Calculated properties

When CaTb2Se4 (P2/m) is calculated with r2SCAN+rVV10 (remark: 4f moments left out), the magnetization M is 0.00 Bohr magnetons per atom. When Ru<sub>2</sub>Ti<sub>3</sub> (P4/mmm, No. 123) is calculated with r²SCAN, the magnetization M is 0.00 Bohr magnetons per atom. When AuNa<sub>2</sub>As (Cmcm, No. 63) is calculated with r²SCAN, the magnetization M is 0.00 Bohr magnetons per atom. When AlFe<sub>6</sub>Ge (P4/mmm, No. 123) is calculated with r²SCAN, the magnetization M is 1.44 Bohr magnetons per atom.